Calculated properties

Crystal	Case	Functional	Remark	Fermi contact hyperfine coupling of ⁴⁵Sc [MHz]	Axial ⁴⁵Sc HFC parameter b (A_∥ = A_iso + 2b) [MHz]
c-In2O3	Sc-for-In substitution, charge +1, spin 1/2, on the In site with 6 O at a mean 2.19 Å, about C1 symmetry, nucleus: Sc with 6 O at 2.06 to 2.21 Å, part of the defect, 2.19 Å from the atom with the most spin	DD-PBE0 on HSE06 geometries	transition-metal guests' couplings missed their lab check	-16.4	-0.50